GGA-PBEsol run on B-type Sc2O3, (100) surface, 4.3 Å thick film finished: average nearest-neighbour interatomic distance = 2.020 Å, distance between the top and bottom atomic planes of the slab = 3.482 Å, minimum interatomic distance = 1.982 Å
GGA-PBEsol run on ordered Hf0.5Ti0.5 (Cm, monoclinic), (010) surface, 9.2 Å thick film finished: average nearest-neighbour interatomic distance = 2.833 Å, distance between the top and bottom atomic planes of the slab = 7.543 Å, minimum interatomic distance = 2.753 Å
PBE+D3(BJ) run on LaI2 (I4/mmm, tetragonal), isolated sheet, 3 monolayers finished: average nearest-neighbour interatomic distance = 3.344 Å, vertical height h between the lowest and highest atoms = 17.54 Å, mean spacing of neighbouring layers = 6.870 Å
GGA-PBE run on CoRh (P4/mmm, tetragonal), (110) surface, 7.5 Å thick film finished: average nearest-neighbour interatomic distance = 2.462 Å, distance between the top and bottom atomic planes of the slab = 5.665 Å, minimum interatomic distance = 2.355 Å
DFT-LDA run on Bi3SbSeTe5 (Cm), (010) surface, 6.5 Å film finished: average nearest-neighbour interatomic distance = 2.831 Å, distance between the top and bottom atomic planes of the slab = 4.412 Å, minimum interatomic distance = 2.670 Å
GGA-PBEsol run on zircon-type YVO4, (110) surface, 5.0 Å thick film finished: average nearest-neighbour interatomic distance = 1.797 Å, distance between the top and bottom atomic planes of the slab = 4.494 Å, minimum interatomic distance = 1.689 Å
GGA-PBE run on ScAlO3 (C2/m), (100) surface, 10.6 Å film finished: average nearest-neighbour interatomic distance = 1.901 Å, distance between the top and bottom atomic planes of the slab = 10.51 Å, minimum interatomic distance = 1.820 Å
GGA-PBEsol run on HfTaNbC3 (Imm2, orthorhombic), (010) surface, 9.0 Å thick film finished: average nearest-neighbour interatomic distance = 2.160 Å, distance between the top and bottom atomic planes of the slab = 6.799 Å, minimum interatomic distance = 2.055 Å